Calculated properties

F12Fe5Na2 (P-1) was studied in r²SCAN+U, where its volume equals 13.3 Å³/atom.
Ba2OSe (P4/nmm) (start: r²SCAN) was studied in GW (G₀W₀@r²SCAN), where its theoretical band gap equals 3.68 eV.
Within PBE, BBe2NO2 (P3m1) is found to have a shear modulus of 204 GPa and a Young's modulus of 483 GPa.
InK2Li3Te4 (Pmc2_1) was studied in HSEsol, where its volume equals 29.9 Å³/atom.
Within r²SCAN+rVV10, ISbTh (F-43m) is found to have a volume of 35.7 Å³/atom.
Within a test of r²SCAN's magnetic order (no splitting calculated), vanadium(III) oxychloride (Pmmn) is found to have a mean altermagnetic splitting in HSE06 of 0.000 eV.
BaNi2P4 (I4/mmm) was studied in HSE06, where its theoretical band gap equals 0.00 eV.
Within r2SCAN, Al2GaO6Sc (R3) is found to have a volume of 9.4 Å³/atom.